DFT results

crystal & system & theory & remark & result \\
\hline
amorphous SiO2 with 2.1 OSiMe3 and 2.1 OH per nm² & band of the O-H stretch of hydrogen-bonded OH bonded to Si (one mode per cell), 1.5 nm² cell & rev-vdW-DF2 & such values missed their lab check in r2SCAN+rVV10; one small patch, and a learned potential made the glass & harmonic wavenumber 3373 cm^-1 \\
otherwise H-covered Si(001)-2×1 & band of the bend of GeH bonded to Ge and Si (the higher in wavenumber of 2 such; one mode per cell) at the reacting site after the step GeH3* → GeH* + H2(g) (at the two atoms of one dimer (Ge-GeH3 and Ge-H)), 2.4 nm² cell & r2SCAN+rVV10 & the product may have lower forms & harmonic wavenumber 653 cm^-1; harmonic freq. (deuterated, H → D) 464 cm^-1 \\